Calculated properties

Crystal  Symmetry  System  Theory  Electronic density of states near the Fermi level (within about 0.4 eV) [states/eV per atom]
ScHfPt4In2  P-6m2  neutral Sc vacancy, 32-atom cell  HSE06  0.428